Calculated properties

[DD-RSH-CAM] NaYOsH6 [F-43m, cubic], P = 12 GPa: calculated bandgap = 5.19 eV
[MACE-MPA-0+D3(BJ) (machine-learned potential)] Mg2GeO4 [Cmc21, orthorhombic]: lowest zone-center optical phonon frequency (negative if imaginary) = 65.92 cm⁻¹
[GGA-PBEsol] epsilon1-Cu3Ge [Pmmn, orthorhombic], under biaxial strain of +3% in the (010) plane (remark: without LO-TO splitting): highest optical phonon frequency at Γ = 217 cm⁻¹
[PBEsol+D3(BJ)] KRb3Sr4Bi4 [I4mm] (remark: doubtful: it includes the strain energy of another functional's geometry): enthalpy of mixing ΔH_mix from the P4/nmm end members RbSrBi and KSrBi = 0.650 meV per atom
[HSE] Ca2Pd4SiGeAs2 [Amm2]: V/N = 18.4 Å³ per atom
[r²SCAN] Hf2ScCu3Al6 [C2/m]: mass density = 6.555 g cm⁻³, mean nearest-neighbour distance = 2.813 Å, lattice constant a = 9.743 Å, lattice parameter b = 5.662 Å, unit-cell edge length c = 6.930 Å, ∠(a, c) of the conventional cell = 90.36 degrees
[BEEF-vdW] CaSnSe2 [P4/mmm]: V/N = 28.2 Å³ per atom
[BLYP] PdTl2Cl6 [Fm-3m]: lowest zone-center optical phonon frequency (negative if imaginary) = 13.33 cm⁻¹
[r²SCAN] ZrAl2Ga [P4/mmm, tetragonal]: electron-phonon resistivity at 300 K = 13.3 μΩ-cm
[DD-PBE0] Ag3SnF7 [Cm], at 2 GPa: calculated min. direct gap = 4.147 eV
[r²SCAN] LaIr2B2N [I4/mmm], +1.6% uniaxial strain along [001], other dimensions held: lowest zone-center optical phonon frequency (negative if imaginary) = 99.20 cm⁻¹
[SevenNet-l3i5 (machine-learned potential)] BaGeF4 [P4/mmm, tetragonal] (remark: without LO-TO splitting): highest optical phonon frequency at Γ = 342 cm⁻¹
[r²SCAN] ReSSe [F-43m, cubic]: CBM effective mass = 0.42 m₀
[GGA-PBEsol] RbNbTe2 [P-6m2]: E_f = -0.63 eV atom⁻¹
[vdW-DF3-opt2] RbKAlF5 [Pmmm, orthorhombic], +1.5% [010]/[100] shear strain: calculated min. direct gap = 6.063 eV
[r²SCAN] Hf2TiRu3Fe3Sn3 [Imm2, orthorhombic]: lowest zone-center optical phonon frequency (negative if imaginary) = 117.7 cm⁻¹
[HSE] Heusler ScCu2In [Fm-3m, cubic], under biaxial strain of -1% in the (001) plane: calculated bandgap = 0.00 eV
[DFT-LDA] RbKCsRhH6 [P3m1, trigonal]: CBM effective mass = 0.59 m₀
[r²SCAN] RhPtAl2 [Fm-3m]: mass density = 10.59 g cm⁻³, mean nearest-neighbour distance = 2.617 Å, lattice constant a = 6.044 Å, closest interatomic contact involving rhodium = 2.617 Å
[GGA-PBEsol] KGaBr3 [C2/m]: E_f = -1.33 eV atom⁻¹
[DFT-LDA] InGe2Te3 [P-3m1], on the lattice of InSn2Te3: density of states within about 0.2 eV of the Fermi energy = 0.458 states/eV per atom
[GGA-PBEsol] WAgGa2 [P4/mmm, tetragonal]: (ρλ)_c = 12.17 10⁻¹⁶ Ω m²
[GGA-PBEsol] CaAl2Se4 [I-4]: E_f = -1.14 eV atom⁻¹
[SG4] Cd2SnSiAs4 [I-42m, tetragonal]: density of states within about 0.2 eV of the Fermi energy = 0.106 states/eV per atom
[GGA-PBEsol] LaNiP [I41md, tetragonal]: elastic stiffness constant C33 = 198.0 GPa, elastic stiffness constant C44 = 50.54 GPa, Voigt-Reuss-Hill Poisson ratio ν_VRH = 0.302, longitudinal wave velocity of the polycrystalline aggregate = 5.276 km s⁻¹, v_t (polycrystal) = 2.811 km s⁻¹, Debye temperature from elastic constants = 353.9 K
[PET-OMat-S (machine-learned potential)] W3VC4 [P-6m2, hexagonal]: elastic stiffness constant C44 = 198.4 GPa, Voigt-Reuss-Hill Poisson ratio ν_VRH = 0.233, longitudinal wave velocity of the polycrystalline aggregate = 7.092 km s⁻¹, v_t (polycrystal) = 4.187 km s⁻¹, Debye temperature from elastic constants = 635.4 K
[HISS] MgCdPb2P4 [I-4, tetragonal]: calculated min. direct gap = 0.926 eV
[GGA-PBEsol] In3GaAsSb3 [R3m, rhombohedral]: V/N = 31.5 Å³ per atom
[GGA-PBEsol] BaMg4Ge2Si [P4/mmm, tetragonal]: density of states within about 0.2 eV of the Fermi energy = 0.202 states/eV per atom, shear modulus (VRH average) = 40.45 GPa, VRH Young's modulus = 96.18 GPa, elastic stiffness constant C11 = 104.6 GPa, elastic stiffness constant C12 = 23.98 GPa, elastic stiffness constant C13 = 28.25 GPa
[GFN1-xTB (tight binding)] ordered Sn0.125Ge0.625Si0.25 [P3m1, trigonal]: V/N = 24.6 Å³ per atom
[HSE] Ta3TiC2Sn2 [P3m1]: calculated bandgap = 0.00 eV
[PET-OMat-S (machine-learned potential)] Si [Ia-3, cubic], (001) in-plane biaxial strain of -3%, no out-of-plane cell relaxation: elastic strain energy = 22.51 meV per atom, average in-plane stress (tensile positive) = -6.918 GPa